Computed values

When C16H8O10V2 (space group I4122) is calculated with HSE06, the optical permittivity ε_opt is 2.15, the optical index n is 1.47, the double refraction is 0.163, the below-gap reflectance is 0.036 and the electronic polarizability α_e is 45.5 Å³ per formula unit.
We ran HSE06 on Bi2VO5 (space group Ama2) and found that its optical permittivity ε_opt is 5.56, its optical index n is 2.36, its double refraction is 0.085, its below-gap reflectance is 0.163 and its electronic polarizability α_e is 16.1 Å³ per formula unit.
When CLYC (cesium lithium yttrium chloride) is calculated with HSE06, the optical permittivity ε_opt is 2.82, the optical index n is 1.68, the double refraction is 0.000, the below-gap reflectance is 0.064 and the electronic polarizability α_e is 25.3 Å³ per formula unit. When it is measured, the refractive index is 1.81 (at 305 nm).
We ran HSE06 on BiMg2O2(PO4) (space group Pnma) and found that its optical permittivity ε_opt is 3.21, its optical index n is 1.79, its double refraction is 0.126, its below-gap reflectance is 0.081 and its electronic polarizability α_e is 12.5 Å³ per formula unit.
We ran HSE06 on Mg2VO2(BO3) (space group Pbam) and found that its optical permittivity ε_opt is 3.35, its optical index n is 1.83, its double refraction is 0.108, its below-gap reflectance is 0.086 and its electronic polarizability α_e is 8.96 Å³ per formula unit.
We ran r2SCAN+rVV10 and PBEsol+U on Bi6MnTe10 (space group R-3m) and found that its optical permittivity ε_opt is 26.4, its ε_ionic is 41.5, its optical index n is 5.14, its double refraction is 0.809, its below-gap reflectance is 0.454 and its electronic polarizability α_e is 122 Å³ per formula unit.
When SrLaTa2O3N3 (space group P1) is calculated with HSE06, the optical permittivity ε_opt is 6.56, the optical index n is 2.56, the double refraction is 0.309, the below-gap reflectance is 0.192 and the electronic polarizability α_e is 20.5 Å³ per formula unit.
When α-beryllium chloride (space group Ibam) is calculated with HSE06, the optical permittivity ε_opt is 2.59, the optical index n is 1.61, the double refraction is 0.091, the below-gap reflectance is 0.054 and the electronic polarizability α_e is 5.37 Å³ per formula unit. Experiment gives BeCl2 (phase not stated) a refractive index of 1.719 (293 K).